Task: estimate the HSE06 on r2SCAN geometries result for an H atom (neighbours Zn at 1.65 Å (which has 3 O), Ga at 1.73 Å (4 O); nearest O at 2.43 and 2.55 Å) at interstitial H (charge -1; as H on metal; nearest metals Zn at 1.6 Å, Ga at 1.7 Å, Ga at 3.5 Å, In at 3.5 Å and In at 3.6 Å) in a-In–Ga–Zn–O with cation ratio In:Ga:Zn = 1:1:2 (remark: such values missed their lab check, which had only other elements; a learned potential made the glass; usually not the lowest form at this charge).
Answer: ²H quadrupole coupling C_Q (eQV_zz/h) 0.087 MHz and quadrupolar asymmetry 0.11

Q: What does r2SCAN meta-GGA give for an H atom (of a hydroxyl; nearest O at 0.973 and 1.97 Å; its O has Ga at 1.93 Å (which has 5 O), Ga at 2.09 Å (4 O)) at interstitial H (charge -1; as a hydroxyl; nearest metals Ga at 2.4 Å, Ga at 2.5 Å, Ga at 2.6 Å, Ga at 2.8 Å and Zn at 3.0 Å) in gallium zinc oxide (amorphous, 2 Ga per 1 Zn) (remark: such values missed their lab check, which had only other elements; a learned potential made the glass; metals trap two of the electrons; includes a lasting rearrangement of the glass)?
A: The ²H quadrupole coupling C_Q (eQV_zz/h) is 0.267 MHz and the quadrupolar asymmetry is 0.02.

Q: What does LAK on r2SCAN geometries give for an H atom (of a hydroxyl; nearest O at 0.990 and 1.58 Å; its O has Zn at 1.96 Å (which has 4 O), In at 2.12 Å (6 O)) at interstitial H (charge -1; as a hydroxyl; nearest metals In at 2.5 Å, Zn at 2.5 Å, In at 2.6 Å, In at 2.7 Å and In at 3.0 Å) in amorphous In-Zn oxide (In:Zn = 2:1) (remark: such values missed their lab check, which had only other elements; a learned potential made the glass; it may ionize in a larger cell; metals trap two of the electrons, and in HSE06 such forms are almost never as stable as charge +1)?
A: The ²H quadrupole coupling C_Q (eQV_zz/h) is 0.206 MHz and the quadrupolar asymmetry is 0.05.

Task: estimate the LAK on r2SCAN geometries result for an H atom (of a hydroxyl; nearest O at 0.973 and 1.93 Å; its O has In at 2.22 Å (which has 6 O), In at 2.26 Å (6 O), Zn at 2.29 Å (5 O)) at interstitial H (charge +1; as a hydroxyl; nearest metals Zn at 2.3 Å, Zn at 2.5 Å, In at 2.7 Å, In at 2.7 Å and In at 2.7 Å) in amorphous In-Zn oxide (In:Zn = 1:2) (remark: such values missed their lab check, which had only other elements; a learned potential made the glass).
Answer: ²H quadrupole coupling C_Q (eQV_zz/h) 0.269 MHz and quadrupolar asymmetry 0.07

Q: What does HSE06 on r2SCAN geometries give for an H atom (neighbours In at 1.85 Å (which has 5 O); nearest O at 2.69 and 2.76 Å) at interstitial H (charge -1; as H on metal; nearest metals In at 1.9 Å, In at 2.8 Å, In at 2.8 Å, In at 3.1 Å and In at 3.5 Å) in glassy In₂O₃ (remark: such values missed their lab check, which had only other elements; a learned potential made the glass; usually not the lowest form at this charge)?
A: The ²H quadrupole coupling C_Q (eQV_zz/h) is 0.042 MHz and the quadrupolar asymmetry is 0.17.

Q: What does r2SCAN meta-GGA give for an H atom (neighbours Ga at 1.54 Å (which has 3 O); nearest O at 2.56 and 2.58 Å) at interstitial H (charge -1; as H on metal; nearest metals Ga at 1.5 Å, Ga at 2.5 Å, Ga at 3.0 Å, Ga at 3.1 Å and Ga at 3.3 Å) in indium gallium oxide (amorphous, 1 In per 2 Ga) (remark: such values missed their lab check, which had only other elements; a learned potential made the glass; usually not the lowest form at this charge)?
A: The ²H quadrupole coupling C_Q (eQV_zz/h) is 0.082 MHz and the quadrupolar asymmetry is 0.04.

Task: estimate the r2SCAN meta-GGA result for an H atom (of a hydroxyl; nearest O at 0.968 and 2.22 Å; its O has Zn at 2.08 Å (which has 3 O), In at 2.15 Å (6 O), In at 2.43 Å (6 O)) at interstitial H (charge -1; as a hydroxyl; nearest metals Zn at 2.5 Å, In at 2.6 Å, In at 2.7 Å, In at 2.7 Å and In at 2.7 Å) in amorphous InGaZnO4 (cooled at 3 K/ps) (remark: such values missed their lab check, which had only other elements; a learned potential made the glass; metals trap two of the electrons, and in HSE06 such forms are almost never as stable as charge +1; includes a lasting rearrangement of the glass).
Answer: ²H quadrupole coupling C_Q (eQV_zz/h) 0.290 MHz and quadrupolar asymmetry 0.03

Task: estimate the r2SCAN meta-GGA result for an H atom (neighbours In at 1.78 Å (which has 5 O), In at 2.17 Å (5 O); nearest O at 2.21 and 2.50 Å) at interstitial H (charge -1; as H on metal; nearest metals In at 1.8 Å, In at 2.2 Å, Zn at 2.8 Å, In at 3.2 Å and Ga at 3.4 Å) in a-In–Ga–Zn–O with cation ratio In:Ga:Zn = 3:2:1 (remark: such values missed their lab check, which had only other elements; a learned potential made the glass; usually not the lowest form at this charge).
Answer: ²H quadrupole coupling C_Q (eQV_zz/h) 0.049 MHz and quadrupolar asymmetry 0.37